First-principles data

formula	symmetry	case	functional	remark	result
α-quartz SiO2	P3221	Sc on Si's site, charge -1, atom: O with 1 Si at 1.58 Å and 1 Sc at 1.95 Å, 1.9 Å from the defect	r²SCAN	-	net Bader charge on O in the ground state -1.50 e; Δq_Bader(O) relative to the pristine bulk 0.12 e
bare m-HfO2(001) surface	-	surface O atom (bonded to 2 Hf, and to Mo of the adsorbate; level with the adsorbate-free surface's top heavy atom) beside intact adsorbed MoO2Cl2, adsorbed at a surface density of 0.95 × 10¹⁴ per cm²	r2SCAN on r2SCAN+rVV10 geometries	the surface is metastable, as it has a lower form; partly dissociated, with a bond stretched by over 18%; at best metastable, as a reacted form is lower; a bond of the surface opens	net Bader charge of the oxygen atom in the ground state -1.28 e; Q_Bader of O (final state, incl. core-hole charge) -0.79 e
Al2O3(0001) (α phase, clean surface)	-	surface O atom (bonded to 2 Al, and to B of the adsorbate; 0.4 Å above the adsorbate-free surface's top heavy atom) beside intact adsorbed BCl3, adsorbed at a surface density of 0.73 × 10¹⁴ per cm²	r2SCAN on r2SCAN+rVV10 geometries	at best metastable, as a reacted form is lower; a bond of the surface opens	net Bader charge of the oxygen atom in the ground state -1.65 e; Q_Bader of O (final state, incl. core-hole charge) -0.96 e
ordered Hf0.5Zr0.5O2	Pc, no. 7	substitutional Sb impurity at the Hf site (SbHf), polar orthorhombic phase, Hf and Zr in alternate (001) planes, charge -1, atom: O with 2 Zr at 2.12 to 2.16 Å, 1 Hf at 2.20 Å and 1 Sb at 2.32 Å, 2.3 Å from the defect	r²SCAN	-	net Bader charge on O in the ground state -1.32 e; Δq_Bader(O) relative to the pristine bulk 0.02 e
amorphous InGaZnO4 with 6.9 OH per nm²	-	surface O atom (bonded to H and In, and to Zr of the adsorbate; donating an H bond to O; level with the adsorbate-free surface's top heavy atom) beside the adsorbed product of the step O-ZrCl3* + H2O → O-ZrCl2(OH)* + HCl (earlier: ZrCl4 binds at O-H and loses Cl as HCl), coverage 0.86 per nm²	r2SCAN on r2SCAN+rVV10 geometries	one small patch, and a learned potential made the glass; the surface is metastable, as it has a lower form; the product may have lower forms	net Bader charge of the oxygen atom in the ground state -1.32 e; Q_Bader of O (final state, incl. core-hole charge) -0.81 e
hydroxylated monoclinic ZrO2(-111), with 4.5 bridging OH per nm²	-	surface O atom (bonded to 2 H and Zr; donating an H bond to O; 0.9 Å above the adsorbate-free surface's top heavy atom) beside reacted CF3COOH (split into C2F3O2 (on Zr) and H (on O)), coverage 0.75 per nm²	r2SCAN on r2SCAN+rVV10 geometries	other products may be lower	net Bader charge of the oxygen atom in the ground state -1.33 e; Q_Bader of O (final state, incl. core-hole charge) -0.86 e
bare (100)-oriented silicon surface with asymmetric dimers in a primitive (2×2) pattern	-	O atom (in CO; bonded to C) of reacted Mo(CO)6 (split into C5MoO5 (on Si) and CO (on Si)), adsorbed at a surface density of 0.85 × 10¹⁴ per cm²	r2SCAN on r2SCAN+rVV10 geometries	other products may be lower; less sure, as electrons probably drifted into a level that the hole pulls down	Q_Bader of O (final state, incl. core-hole charge) -0.69 e; gain in QTAIM electron population of the adsorbate due to the core hole (exaggerates the charge transfer) 0.78
bixbyite indium(III) oxide	-	In-site vacancy complexed with interstitial H (V_In–H_i), charge -2, on the In site with 6 O at 2.13 to 2.23 Å, atom: O with 1 H at 0.99 Å and 3 In at 2.21 to 2.32 Å, 1.0 Å from the defect	r²SCAN	-	net Bader charge on O in the ground state -1.35 e; Δq_Bader(O) relative to the pristine bulk -0.06 e
wurtzite zinc(II) oxide	P6_3mc, no. 186	substitutional F impurity at the O site complexed with a substitutional Sn impurity at the Zn site (FO–SnZn), charge +1, atom: O with 3 Zn at 1.99 to 2.03 Å and 1 Sn at 2.09 Å, 2.1 Å from the defect	r²SCAN	-	net Bader charge on O in the ground state -1.28 e; Δq_Bader(O) relative to the pristine bulk -0.01 e